Calculated properties

| Compound | Symmetry | Case | Theory | Remark | Result |
|---|---|---|---|---|---|
| hexagonal MnMoS4 | P-6m2, hexagonal | - | HSE06 | - | computed bandgap 0.89 eV |
| triclinic TlAg2TcCl8 | P-1, triclinic | - | r2SCAN+rVV10 shifted to the HSE06 gap | - | refractive index in the long-wavelength limit 2.60; electronic contribution to the dielectric constant 6.75; real part of the complex refractive index at 589 nm 2.29; Δn(λ → ∞) 0.769; birefringence at 589 nm 0.503; direct absorption onset at α = 1 μm⁻¹ 1.15 eV |
| hexagonal YPt3Ga2 | P6/mmm, hexagonal | - | r2SCAN | - | ΔH_f -0.97 eV atom⁻¹ |
| rhombohedral MgCdO2 | R3m, rhombohedral | - | r2SCAN | - | computed bandgap 1.22 eV |
| KBaBi | P63/mmc | - | r2SCAN+rVV10 | - | K 3p electron count per atom (filled states) 6.0; mean energy of the filled potassium 3p states measured from the valence band edge -15.85 eV; Ba 5p electron count per atom (filled states) 6.0; mean energy of the filled barium 5p states measured from the valence band edge -14.20 eV; Bi 6s electron count per atom (filled states) 1.8; mean energy of the filled bismuth 6s states measured from the valence band edge -9.99 eV |
| monoclinic Pd5Ge | C2/m, monoclinic | - | r2SCAN | - | Pd 4d electron count per atom (filled states) 9.3; normalized first moment of the occupied Pd 4d projected density of states about E_F -2.66 eV; Ge 4s electron count per atom (filled states) 1.4; normalized first moment of the occupied Ge 4s projected density of states about E_F -9.46 eV; Ge 4p electron count per atom (filled states) 2.6; normalized first moment of the occupied Ge 4p projected density of states about E_F -4.39 eV |
| CoIr2 | Pnma | - | r2SCAN | - | DOS at the Fermi level 1.01 per eV per atom |
| trigonal BiAlTeO6 | P312, trigonal | - | r2SCAN | - | mean Bi Bader volume 17.8 Å3; mean Al Bader volume 3.2 Å3; mean Te Bader volume 8.4 Å3; mean O Bader volume 13.8 Å3 |
| orthorhombic ScPdAl | Pnma, orthorhombic | - | r2SCAN | metallic, and in good metals electrons carry most of the heat | Pugh ratio (K/G) 3.75; P-wave velocity V_P 5.30 km s⁻¹; transverse sound velocity 2.35 km s⁻¹; v_m 2.65 km s⁻¹; θ_Debye 304 K; lower limit of lattice thermal conductivity 0.82 W/mK |
| Cu2InGeTe4 | I-42m | - | r2SCAN+rVV10 | - | bare conduction-electron plasma energy E_p 2.04 eV; unscreened plasma energy (minimum over polarisation directions) 1.41 eV; energy of the lowest plasmon mode 0.58 eV; interband absorption edge 0.62 eV; width of the transparent region above the plasmon frequency 0.04 eV; solar energy absorption of an opaque layer 66 % |
| rhombohedral Sr4Pb3SnTe8 | R-3m, rhombohedral | - | r2SCAN+rVV10 | - | average Bader charge of Sr 1.46 e; average Bader charge of Pb 0.83 e; average Bader charge of Sn 0.80 e; average Bader charge of Te -1.14 e |
| rhombohedral Cs6US6 | R-3, rhombohedral | - | HSE06 | - | computed smallest direct gap 2.40 eV; computed band gap with SOC 2.12 eV; computed minimum direct band gap with spin-orbit coupling 2.12 eV |
| hexagonal SrY4Si3O13 | P63, hexagonal | - | r2SCAN | - | E_hull 0.0 meV per atom; cohesion energy 6.87 eV atom⁻¹; crystal density 4.66 g/cm^3 |
| monoclinic Zr2Ga2Al | C2/m, monoclinic | - | r2SCAN | - | zirconium 4d density of states at the Fermi energy per eV per zirconium atom 0.79; gallium 4s density of states at the Fermi energy per eV per gallium atom 0.010; gallium 4p density of states at the Fermi energy per eV per gallium atom 0.13; aluminum 3p density of states at the Fermi energy per eV per aluminum atom 0.11 |
| monoclinic La8Ru2Ir3 | C2/m, monoclinic | ruthenium-99 Mössbauer spectra | r2SCAN | - | ruthenium isomer shift referenced to metallic ruthenium 0.14 mm/s; e²qQ for Ru -0.41 mm/s; principal component of the electric field gradient at the ruthenium site -5.35 ×10²¹ V/m²; ruthenium electric field gradient (EFG) asymmetry parameter 0.01 |
| triclinic C22H28N2O6 | P-1, triclinic | - | r2SCAN+rVV10 | - | principal component of the electric field gradient at the nitrogen site 3.09 ×10²¹ V/m²; nitrogen electric field gradient (EFG) asymmetry parameter 0.54; N quadrupolar coupling magnitude 1.53 MHz; highest-frequency N NQR line 1.35 MHz |
| orthorhombic Mg2Ag7InSb2 | Cmmm, orthorhombic | - | r2SCAN | - | plasma frequency 3.98 eV; v_F,rms 7.82 ×10⁵ m/s; interconnect figure of merit ρλ 26.8 ×10⁻¹⁶ Ω m²; min. plasma freq. 3.12 eV; maximum plasma energy ħω_p 4.40 eV; product of bulk resistivity and mean free path (ρ_0λ) along the optimal axis 23.1 ×10⁻¹⁶ Ω m² |
| LaYO3 | Ibca | - | r2SCAN shifted to the HSE06 gap | - | n_a(589 nm) 1.95; b-axis refractive index at 589 nm 1.96; real part of the refractive index for E ∥ c at 589 nm 1.96 |
| olivine FePO4 | Pnma | - | r2SCAN+U | - | principal component of the electric field gradient at the iron site -11.2 ×10²¹ V/m²; iron electric field gradient (EFG) asymmetry parameter 0.60; principal component of the electric field gradient at the phosphorus site 1.17 ×10²¹ V/m²; phosphorus electric field gradient (EFG) asymmetry parameter 0.20 |
| orthorhombic La6SnP4 | Cmcm, orthorhombic | - | r2SCAN+rVV10 | - | normalized first moment of the occupied Sn 5p projected density of states about E_F -1.28 eV; P 3p electron count per atom (filled states) 3.8; normalized first moment of the occupied P 3p projected density of states about E_F -2.37 eV |
| K3SmAc2Te6 | C2/m | - | HSE06 | 4f levels left out | computed bandgap 2.28 eV |
| cubic Ba2FeRhO6 | Fm-3m, cubic | - | r2SCAN+U | - | magnetic moment per atom 0.70 μB per atom |
| BaSrMgS3 | Pnma | - | r2SCAN+rVV10 | - | CBM effective mass 0.52 m_e |
| Cs2CuNbS4 | Fddd | - | r2SCAN+rVV10 | - | principal component of the electric field gradient at the sulfur site 3.91 ×10²¹ V/m²; sulfur electric field gradient (EFG) asymmetry parameter 0.30; S quadrupolar coupling magnitude 6.55 MHz; highest-frequency S NQR line 3.33 MHz |